When an O atom (bonded to 1 In and 3 Zn; 2.81 Å from the defect) at an O vacancy holding one H (charge -1; as H on metal; the missing O was bonded to 2 Ga and 1 Zn; nearest metals Ga at 1.4 Å, Ga at 1.4 Å, Zn at 1.9 Å, Ga at 3.8 Å and In at 3.8 Å) in low-density a-InGaZnO<sub>4</sub> (ρ = 5.24 g/cm³) is calculated with r²SCAN (remark: not checked against measurements; a learned potential made the glass; metals trap two of the electrons, and in HSE06 such forms are almost never as stable as charge +1; without the cell's charged background, about 0.2 eV higher per unit of positive charge; with the core hole its sign may differ), the initial-state contribution to the O 1s binding energy shift from the average over O atoms in the defect-free film is 0.10 eV and the initial-state chemical shift of the O 1s XPS binding energy from the same atom's defect-free value is -0.23 eV. We ran rev-vdW-DF2//r2SCAN+rVV10 on the etch step CF4(g) → CF3 (on 1 O) + F (on 2 Zn) (CF4 breaking its C-F bond) on clean w-ZnO(10-10) (1.34 nm² cell) (remark: not checked against measurements) and found that its E<sub>a</sub> (from the adsorbed state) is 2.01 eV, its E(TS) − E(separated reactants) is 1.80 eV, its reverse activation barrier is 3.22 eV and its effective barrier (largest energy rise from an earlier to a later state along the pathway) is 2.01 eV.